Formula & Symmetry & experiment & Functional & Bandgap calculated with spin–orbit coupling (SOC) [eV] \\
\hline
Sc3Cu2Au & P-3m1 & - & DFT-r2SCAN & 0.00 \\
WNb$_2$Se$_2$S$_4$ & Cm & - & r2SCAN+rVV10 & 0.00 \\
Cm(CN$_2$)F & Cmcm & - & DFT-r2SCAN & 3.11 \\
BiInCa$_2$N & P4/mmm & - & DFT-r2SCAN & 0.00 \\
AuSi & C2/m & - & DFT-HSE06 & 0.00 \\
Rh$_4$BiGd$_3$O$_{14}$ & R$\bar{3}$m & - & DFT-r2SCAN & 0.00 \\
Mg3Pt2Zn & Pnma & - & DFT-r2SCAN & 0.00 \\
GdSb & Fm$\bar{3}$m & - & r2SCAN+rVV10 & 0.00 \\
Pa2SbN2 & I4/mmm & - & DFT-r2SCAN & 0.00 \\
Hf$_5$Sb$_3$ & Pnma & - & DFT-r2SCAN & 0.00 \\
Pt$_3$Y$_2$P & Fmmm & - & DFT-r2SCAN & 0.00 \\
CoSr$_2$SbN & P4/mmm & - & DFT-r2SCAN & 0.00 \\
Sn$_3$Ca$_5$Sr$_2$N$_2$ & Cmmm & - & DFT-HSE06 & 0.00 \\
TiPtCuGa & F-43m & - & DFT-r2SCAN & 0.00 \\
A15 Ta$_3$Sb & - & band gap 0 eV (A15, a metal, no gap) & DFT-r2SCAN & 0.00 \\
Sr3Ag7Sb4 & C2/m & - & DFT-r2SCAN & 0.00 \\
IrCo$_3$ & P6$_3$/mmc & - & DFT-r2SCAN & 0.00 \\
Sn5Sb4As & I4/mmm & - & r2SCAN+rVV10 & 0.00 \\
HfInH & P-6m2 & - & DFT-r2SCAN & 0.00 \\
Al$_5$IrSc & P4/mmm & - & DFT-r2SCAN & 0.00 \\
TiTe$_3$ & P2$_1$/m & - & r2SCAN+rVV10 & 0.00 \\
Sn$_3$Co$_2$Ti$_3$ & P$\bar{6}$2m & - & DFT-r2SCAN & 0.00 \\
Hf$_3$Y$_2$Si$_4$ & P2$_1$/c & - & DFT-r2SCAN & 0.00 \\
NiPtGa4 & P4/mmm & - & DFT-r2SCAN & 0.00 \\